[RPBE] GeN₂Ti₄(10-11) (P6₃/mmc, #194), slab: large: E_ads(H) from RPBE = -1.196 eV
[RPBE] Ba₃O₉Ti₂Zr(10-10) (P6₃/mmc, #194): E_ads(H) from RPBE = -0.04 eV, CH₃ adsorption energy (RPBE) = 1.30 eV, RPBE ΔΔE_ads (H − CH₃) = -1.34 eV
[RPBE] Be₃Pd(112) (I4/mmm, #139): E_ads(H) from RPBE = -0.58 eV, OH adsorption energy (RPBE) = -1.61 eV, RPBE ΔΔE_ads (H − OH) = 1.03 eV
[RPBE] Fe2Al3 (I4/mmm), (001) surface: E_ads(H) from RPBE = -0.03 eV
[RPBE] BaRu2O6 (P-31m), (10-11) surface: E_ads(H) from RPBE = -0.59 eV, CH₃ adsorption energy (RPBE) = 0.61 eV, RPBE ΔΔE_ads (H − CH₃) = -1.20 eV
[RPBE] Ti2ReIn (P4/mmm), (001) surface: E_ads(H) from RPBE = -0.35 eV
[RPBE] Mn6Ni16As7 (Fm-3m), (111) surface, slab: large: E_ads(H) from RPBE = -0.62 eV, E_ads(O) from RPBE = -1.05 eV, difference in energy of adsorption (H minus O) at the GGA-RPBE level = 0.43 eV
[RPBE] Fe₁₃Ge₃(100) (Pm-3m, #221): E_ads(H) from RPBE = -0.31 eV, E_ads(S) from RPBE = -2.41 eV, difference in energy of adsorption (H minus S) at the GGA-RPBE level = 2.10 eV
[RPBE] PdRh(0001) (R-3m, #166): E_ads(H) from RPBE = -0.22 eV, E_ads(O) from RPBE = 1.65 eV, difference in energy of adsorption (H minus O) at the GGA-RPBE level = -1.87 eV
[RPBE] C₂GeTi₃(10-10) (P6₃/mmc, #194): E_ads(H) from RPBE = 0.07 eV, OH adsorption energy (RPBE) = -0.906 eV, RPBE ΔΔE_ads (H − OH) = 0.97 eV
[RPBE] FeGe₂Rh₄(0001) (R-3m, #166): E_ads(H) from RPBE = 0.25 eV, E_ads(S) from RPBE = -0.699 eV, difference in energy of adsorption (H minus S) at the GGA-RPBE level = 0.95 eV
[RPBE] Sc2GeS (R-3m), (10-14) surface, slab: large: E_ads(H) from RPBE = 0.06 eV
[RPBE] Pd3Te8 (R-3), (10-10) surface: E_ads(H) from RPBE = 0.28 eV, E_ads(O) from RPBE = 1.85 eV, difference in energy of adsorption (H minus O) at the GGA-RPBE level = -1.57 eV
[RPBE] Ga₃Hf₅(11-22) (P6₃/mcm, #193): E_ads(H) from RPBE = -1.126 eV
[RPBE] S₆Sn₅(110) (C2/m, #12) (remark: relaxed again to an a axis 12% longer than its try's): E_ads(H) from RPBE = 0.39 eV, OH adsorption energy (RPBE) = 0.94 eV, RPBE ΔΔE_ads (H − OH) = -0.55 eV
[RPBE] Li₃O₁₆V₆(10-1) (Pm, #6) (remark: relaxed again to a volume 9% larger than its try's): E_ads(H) from RPBE = -0.25 eV